Simulation summary

| Crystal | Symmetry | Case | Method | Density of states within about 0.4 eV of the Fermi level [states/eV per atom] |
|---|---|---|---|---|
| HfCrCo | Amm2 | Mn-on-Co substitution (MnCo) (next to 2 Co, 4 Cr and 6 Hf), 1 in 12 | DFT-HSE06 | 0.577 |